Au on Si's site near the interface of pseudomorphic Si0.75Ge0.25 on Si(001), 2.1 Å into the Si0.75Ge0.25 from interface 1, at a site bonded to 4 Si
functional: hybrid DFT (HSE06)
remark: one site in one model
net spin moment of the cell at charge -2: 1 Bohr magnetons
shortest bond length of the Au atom, to Si, charge state -2: 2.371 Å
intrinsic atomic orbital charge, Au atom, q = -2: 0.64 e
Hirshfeld spin population of the most spin-polarized atom, Au, charge state -2: 0.20 Bohr magnetons

V_O–2H complex near the interface of SiO2 on the polar GaN faces, 1.4 Å deep in a-SiO2 on N-face GaN (000-1), interface 2
functional: hybrid DFT (HSE06)
remark: one site in one model
net spin moment of the cell at charge 0: 0.00 Bohr magnetons

N substituting for O near the a-SiO2/a-InGaZnO4 interface, 2.5 Å from interface 1 in a-InGaZnO4, coordinated by 1 Ga, 1 In and 1 Zn
functional: hybrid DFT (HSE06)
remark: one site in one model
net spin moment of the cell at charge -1: 0.00 Bohr magnetons
shortest bond length of the N atom, to Ga, charge state -1: 1.850 Å
intrinsic atomic orbital charge, N atom, q = -1: -1.09 e

Ga dangling bond (backed by two As and one O) with added SH near the interface of Al2O3 on cation-terminated In0.5Ga0.5As(001), depth 0.4 Å in In0.5Ga0.5As from interface 1, upper cation-terminated In0.5Ga0.5As(001)/Al2O3 interface
functional: hybrid DFT (HSE06)
remark: one site in one model
net spin moment of the cell at charge 0: 0.00 Bohr magnetons

N substituting for O near the a-HfO2/a-In3GaZn2O8 interface, at a depth of 2.6 Å in amorphous In3GaZn2O8 from interface 1, with 3 In and 1 Zn nearest neighbors
functional: hybrid DFT (HSE06)
remark: one site in one model
net spin moment of the cell at charge 0: 1 Bohr magnetons
shortest bond length of the N atom, to Zn, charge state 0: 1.988 Å
intrinsic atomic orbital charge, N atom, q = 0: -0.86 e
Hirshfeld spin population of the most spin-polarized atom, N, charge state 0: 0.69 Bohr magnetons

an O dangling bond (backed by one Si) with added F near the interface of SiO2 on Si(001) (model 3), 5.4 Å into the amorphous SiO2 from interface 1
functional: hybrid DFT (HSE06)
remark: one site in one model; the passivant doesn't stay bonded at the defect; the defect moves or rebonds away from this site
net spin moment of the cell at charge -2: 0.00 Bohr magnetons
shortest bond length of the F atom, to Si, charge state -2: 1.692 Å
intrinsic atomic orbital charge, F atom, q = -2: -0.62 e

O vacancy with 2 N in place of 2 O beside it near the interface of amorphous Al2O3 on amorphous SiO2, 0.6 Å deep in a-Al2O3, measured from interface 1
functional: hybrid DFT (HSE06)
remark: one site in one model
net spin moment of the cell at charge 0: 0.00 Bohr magnetons

Cl on Se's site beside a vacancy of Se across the layer in free-standing monolayer 2H-MoSe2
functional: hybrid DFT (HSE06)
remark: may be a broken-symmetry spin state; such sites, shapes and spins missed their lab check
μ_spin, net, at charge 0: 1 Bohr magnetons

(V_O + Cl) near the interface of amorphous Al2O3 with overlying orthorhombic Hf0.5Zr0.5O2(100), 0.0 Å deep in a-Al2O3, measured from interface 1
functional: hybrid DFT (HSE06)
remark: one site in one model
net spin moment of the cell at charge -3: 0.00 Bohr magnetons
shortest bond length of the Cl atom, to Al, charge state -3: 2.319 Å
intrinsic atomic orbital charge, Cl atom, q = -3: 0.02 e

Mg on Ga's site with added H near the interface of amorphous HfO2 on amorphous InGaZnO4, 3.1 Å into the amorphous InGaZnO4 from interface 1
functional: hybrid DFT (HSE06)
remark: one site in one model
net spin moment of the cell at charge +1: 1 Bohr magnetons
Hirshfeld spin population of the most spin-polarized atom, O, charge state +1: 0.64 Bohr magnetons

gallium on the aluminum site near the Al2O3/GaN(0001) interface, 4.8 Å deep in a-Al2O3 on Ga-face GaN (0001), interface 1, 4 O neighbours
functional: hybrid DFT (HSE06)
remark: one site in one model
net spin moment of the cell at charge -2: 0.00 Bohr magnetons
shortest bond length of the Ga atom, to O, charge state -2: 1.838 Å
intrinsic atomic orbital charge, Ga atom, q = -2: 0.65 e

In on Al's site near the interface of amorphous Al2O3 on amorphous In3GaZn2O8, 0.3 Å into the amorphous Al2O3 from interface 1, at a site bonded to 4 O
functional: hybrid DFT (HSE06)
remark: one site in one model
net spin moment of the cell at charge 0: 0.00 Bohr magnetons
shortest bond length of the In atom, to O, charge state 0: 1.997 Å
intrinsic atomic orbital charge, In atom, q = 0: 1.30 e

W on Ga's site with added H near the interface of amorphous SiO2 on β-Ga2O3(-201), 2.6 Å deep, β-Ga2O3 side of interface 1
functional: hybrid DFT (HSE06)
remark: one site in one model
net spin moment of the cell at charge +3: 1 Bohr magnetons
Hirshfeld spin population of the most spin-polarized atom, W, charge state +3: 0.77 Bohr magnetons

H_i in the interfacial region of SiO2 on Ge(001), on the a-SiO2 side, 1.0 Å from interface 2, bonds: 1 O at charge +1, 1 Ge at charge -1
functional: hybrid DFT (HSE06)
remark: one site in one model
net spin moment of the cell at charge +1: 0.00 Bohr magnetons
shortest bond length of the H atom, to O, charge state +1: 0.970 Å
intrinsic atomic orbital charge, H atom, q = +1: 0.44 e

near-interface V_Ga at Al2SiO5/GaN(0001), interface 1: Ga-polar GaN(0001) against Al2SiO5, site 6.1 Å into GaN with 4 N neighbours
functional: hybrid DFT (HSE06)
remark: one site in one model
net spin moment of the cell at charge -3: 0.00 Bohr magnetons
shortest N-N distance across the vacancy in charge state -3: 3.50 Å

Ge dangling bond (backed by two O and one Ge) with P in place of the Ge near the interface of GeO2 on Ge(001) (model 2), 1.2 Å deep in a-GeO2, measured from interface 1
functional: hybrid DFT (HSE06)
remark: one site in one model; the defect moves or rebonds away from this site; its depth differs with its charge
net spin moment of the cell at charge +1: 1 Bohr magnetons
shortest bond length of the P atom, to O, charge state +1: 1.542 Å
intrinsic atomic orbital charge, P atom, q = +1: 1.71 e
Hirshfeld spin population of the most spin-polarized atom, Ge, charge state +1: 0.26 Bohr magnetons

Al substituting for Hf near the a-HfO2/a-Al2O3 interface, d = 2.2 Å from interface 2 into a-HfO2, local coordination 6 × O
functional: hybrid DFT (HSE06)
remark: one site in one model
net spin moment of the cell at charge 0: 1 Bohr magnetons
shortest bond length of the Al atom, to O, charge state 0: 1.811 Å
intrinsic atomic orbital charge, Al atom, q = 0: 1.24 e
Hirshfeld spin population of the most spin-polarized atom, O, charge state 0: 0.82 Bohr magnetons

O vacancy with added OH near the interface of SiO2 on Si0.75Ge0.25(001) strained to Si, at a depth of 0.3 Å in the Si0.75Ge0.25 from interface 1
functional: hybrid DFT (HSE06)
remark: one site in one model
net spin moment of the cell at charge -1: 0.00 Bohr magnetons

W on Ga's site near the interface of amorphous Al2O3 on amorphous InGa3Zn2O8, 0.6 Å into the amorphous InGa3Zn2O8 from interface 1, at a site bonded to 4 O
functional: hybrid DFT (HSE06)
remark: one site in one model
net spin moment of the cell at charge +2: 1 Bohr magnetons
shortest bond length of the W atom, to O, charge state +2: 1.737 Å
intrinsic atomic orbital charge, W atom, q = +2: 1.71 e
Hirshfeld spin population of the most spin-polarized atom, W, charge state +2: 0.75 Bohr magnetons

Na_i in the interfacial region of Si4O5N2 on Si(001), 1.4 Å into the amorphous Si4O5N2 from interface 2, bonded to 6 O at charge +1
functional: hybrid DFT (HSE06)
remark: one site in one model
net spin moment of the cell at charge +1: 0.00 Bohr magnetons
shortest bond length of the Na atom, to O, charge state +1: 2.259 Å
intrinsic atomic orbital charge, Na atom, q = +1: 0.82 e

W_Hf near the a-HfO2/monolayer WSe2 interface, d = 2.7 Å from interface 1 into a-HfO2, local coordination 7 × O
functional: HSE06+D3(BJ)
remark: one site in one model
net spin moment of the cell at charge +1: 1 Bohr magnetons
shortest bond length of the W atom, to O, charge state +1: 1.875 Å
intrinsic atomic orbital charge, W atom, q = +1: 1.84 e
Hirshfeld spin population of the most spin-polarized atom, W, charge state +1: 0.78 Bohr magnetons

O_i in the interfacial region of Al2O3 on Ge(001), 6.7 Å into the Ge from interface 2, the lower (001) face of Ge against Al2O3, bonded to 2 Ge at charge 0
functional: hybrid DFT (HSE06)
remark: one site in one model
net spin moment of the cell at charge 0: 0.00 Bohr magnetons
shortest bond length of the O atom, to Ge, charge state 0: 1.763 Å
intrinsic atomic orbital charge, O atom, q = 0: -0.83 e

O vacancy near the interface of SiO2 on Si3N4 (model 2), d = 2.2 Å from interface 1 into a-SiO2, local coordination 2 × Si
functional: hybrid DFT (HSE06)
remark: one site in one model
net spin moment of the cell at charge +1: 1 Bohr magnetons
shortest Si-Si distance across the vacancy in charge state +1: 3.63 Å
Hirshfeld spin population of the most spin-polarized atom, Si, charge state +1: 0.60 Bohr magnetons

V_Ga near the interface of Si3N4 on the polar faces of Al0.25Ga0.75N, 5.8 Å from interface 1 toward the Al0.25Ga0.75N bulk, metal-polar (0001) Al0.25Ga0.75N/Si3N4 boundary, bonds to 4 N
functional: hybrid DFT (HSE06)
remark: one site in one model; the defect moves or rebonds away from this site
net spin moment of the cell at charge +4: 1 Bohr magnetons
shortest N-N distance across the vacancy in charge state +4: 1.26 Å
Hirshfeld spin population of the most spin-polarized atom, N, charge state +4: 0.73 Bohr magnetons

near-interface H interstitial at coherently strained In0.5Ga0.5As on InP(001), depth 3.4 Å in InP from interface 1, P-bonded (1) at charge +1, In-bonded (1) at charge -1
functional: hybrid DFT (HSE06)
remark: one site in one model; its depth differs with its charge
net spin moment of the cell at charge +1: 0.00 Bohr magnetons
shortest bond length of the H atom, to P, charge state +1: 1.417 Å
intrinsic atomic orbital charge, H atom, q = +1: -0.04 e

O vacancy with added NH near the a-La2O3/a-SiO2 interface, 0.5 Å deep in a-La2O3, measured from interface 1
functional: hybrid DFT (HSE06)
remark: one site in one model; the passivant doesn't stay bonded at the defect; its depth differs with its charge
net spin moment of the cell at charge +3: 1 Bohr magnetons
Hirshfeld spin population of the most spin-polarized atom, N, charge state +3: 0.54 Bohr magnetons

near-interfacial Si-site C in the SiO2/4H-SiC(1-100) system, 4H-SiC, 0.3 Å in from interface 2, bonding 3 C + 1 O
functional: hybrid DFT (HSE06)
remark: one site in one model
net spin moment of the cell at charge 0: 0.00 Bohr magnetons
shortest bond length of the C atom, to O, charge state 0: 1.449 Å
intrinsic atomic orbital charge, C atom, q = 0: 0.28 e

an S vacancy with added H near the interface of h-BN on monolayer MoS2, 1.5 Å into the monolayer MoS2 from interface 1
functional: HSE06+D3(BJ)
remark: one site in one model
net spin moment of the cell at charge +1: 0.00 Bohr magnetons
shortest bond length of the H atom, to Mo, charge state +1: 2.047 Å
intrinsic atomic orbital charge, H atom, q = +1: -0.24 e

adatom of Cl on the Se face of free-standing Janus 2H-WSSe monolayer
functional: hybrid DFT (HSE06)
remark: such sites, shapes and spins missed their lab check
μ_spin, net, at charge +1: 0.0 Bohr magnetons
nearest-neighbour Cl–Se distance in charge state +1: 2.16 Å
out-of-plane height of Cl above the monolayer's outer atomic plane in the +1 charge state: 1.98 Å
q_Bader(Cl), charge state +1: -0.27 e
μ_spin, net, at charge 0: 1 Bohr magnetons
nearest-neighbour Cl–Se distance in charge state 0: 2.59 Å

interstitial H near the interface of Hf0.5Zr0.5O2/SiO2 on Si(001), 1.7 Å into the amorphous SiO2 from interface 2, the first interface of SiO2 with Hf0.5Zr0.5O2, bonded to 1 O at charge +1, bonded to 2 Hf at charge -1
functional: hybrid DFT (HSE06)
remark: one site in one model
net spin moment of the cell at charge 0: 1 Bohr magnetons
intrinsic atomic orbital charge, H atom, q = 0: 0.01 e
Hirshfeld spin population of the most spin-polarized atom, H, charge state 0: 0.67 Bohr magnetons

V_Al near the Al0.5Ga0.5N/GaN(0001) interface, with the Al0.5Ga0.5N pseudomorphic, 6.0 Å deep in Al0.5Ga0.5N, from interface 2 (N-polar (000-1) GaN against Al0.5Ga0.5N), 4-fold N coordinated
functional: hybrid DFT (HSE06)
remark: one site in one model
net spin moment of the cell at charge -1: 2 Bohr magnetons
shortest N-N distance across the vacancy in charge state -1: 3.43 Å
Hirshfeld spin population of the most spin-polarized atom, N, charge state -1: 0.73 Bohr magnetons

O vacancy plus Cl close to the interface between monoclinic-phase HfO2(001) and amorphous SiO2, within monoclinic HfO2, 0.7 Å away from interface no. 1
functional: hybrid DFT (HSE06)
remark: one site in one model
net spin moment of the cell at charge 0: 1 Bohr magnetons
shortest bond length of the Cl atom, to Hf, charge state 0: 2.381 Å
intrinsic atomic orbital charge, Cl atom, q = 0: -0.19 e
Hirshfeld spin population of the most spin-polarized atom, Hf, charge state 0: 0.39 Bohr magnetons